Computed values

At the DD-PBE0 on HSE06 geometries level, interstitial O next to interstitial O in alpha-quartz SiO2 (space group P3221) (charge 0, spin 1, about C1 symmetry) shows a N↑ − N↓ summed over all O atoms of 2.00 electrons and a N↑ − N↓ summed over all Si atoms of 0.00 electrons.